{"compound": "KCuTe", "space_group": "Cmcm", "method": "SevenNet-l3i5 (machine-learned potential)", "remark": "doubtful: it relaxed to a cell whose proportions differ from the given one's by over 8%; without LO-TO splitting", "highest-frequency Γ mode without LO–TO splitting [cm⁻¹]": 274}
{"compound": "PdSnTe2", "space_group": "R-3m", "method": "PET-OMAD-S (machine-learned potential)", "remark": "without LO-TO splitting", "highest-frequency Γ mode without LO–TO splitting [cm⁻¹]": 126}
{"compound": "TiTaMnNi", "space_group": "F-43m", "method": "MACE-MPA-0 (machine-learned potential)", "remark": "without LO-TO splitting", "highest-frequency Γ mode without LO–TO splitting [cm⁻¹]": 225}
{"compound": "In4GeBi2S", "space_group": "I-42m", "method": "r2SCAN meta-GGA", "remark": "without LO-TO splitting", "highest-frequency Γ mode without LO–TO splitting [cm⁻¹]": 205}